Calculated properties

a-InGaZnO4 at a low density of 5.24 g/cm³, O atom (bonded to 1 In, 1 Ga and 1 Zn; 3.45 Å from the defect) at interstitial H (charge +1; as a hydroxyl; nearest metals In at 2.4 Å, In at 2.6 Å, Ga at 2.9 Å, Ga at 3.0 Å and Zn at 3.2 Å) | HSE06 on r2SCAN geometries (remark: such values missed their lab check; a learned potential made the glass) | C_Q (e²qQ/h) of ¹⁷O 5.20 MHz